## monoclinic lithium copper niobium oxide (Li₃Cu₄NbO₈) (space group C2/m), -2.4% [001] uniaxial strain
PBEsol results
longest distance from O to its first shell of neighbours: 2.147 Å
mean transverse strain: 0.810 %

## ZnGaAlO4 (space group Imma), +3% biaxial strain in the (100) plane
r²SCAN results
longest distance from O to its first shell of neighbours: 2.037 Å
strain normal to the (100) plane: -1.862 %

## Al2SiO5 (space group Pnnm), -2.25% biaxial strain in the (001) plane
PBE results
longest distance from O to its first shell of neighbours: 1.845 Å
strain normal to the (001) plane: 1.377 %

## orthorhombic ordered Sn₀.₂₅Ge₀.₂₅Si₀.₅O₂ (space group Imm2), external pressure of 10 GPa
PBEsol results
longest distance from O to its first shell of neighbours: 1.996 Å
change in volume: -3.783 %

## orthorhombic lanthanum tantalate (space group Cmc2₁), +3% biaxial strain parallel to (001)
PBE results
longest distance from O to its first shell of neighbours: 2.077 Å
strain normal to the (001) plane: -2.220 %

## orthorhombic SrCuO₂
PBE results
longest distance from O to its first shell of neighbours: 1.998 Å

## GeSi3O8 (space group C2), -2% biaxial strain in the (001) plane
PBEsol results
longest distance from O to its first shell of neighbours: 1.761 Å
strain normal to the (001) plane: -0.019 %

## monoclinic ordered Al₀.₅Ga₁.₅O₃ (space group Cm), +1.5% biaxial strain parallel to (001)
PBEsol results
longest distance from O to its first shell of neighbours: 2.090 Å
strain normal to the (001) plane: -0.880 %